{"compound": "amorphous ternary oxide containing gallium and zinc in a mole ratio of 1 to 1", "system": "Zn atom (bonded to 4 O; 3.95 Å from the defect) at interstitial H (charge -1; as H on metal; nearest metals Zn at 1.6 Å, Zn at 1.8 Å, Ga at 3.1 Å, Ga at 3.1 Å and Zn at 3.3 Å)", "method": "HSE06 on r2SCAN geometries", "remark": "such values missed their lab check; a learned potential made the glass; usually not the lowest form at this charge", "nuclear quadrupole coupling constant C_Q of ⁶⁷Zn [MHz]": 26.2}
{"compound": "gas-phase DEA to Ge(iPr)Cl₃ giving GeCl₃ + iPr⁻", "method": "CCSD(T)//ωB97X-D3(BJ)", "remark": "not checked against measurements", "0 K thermochemical threshold energy [eV]": 3.52}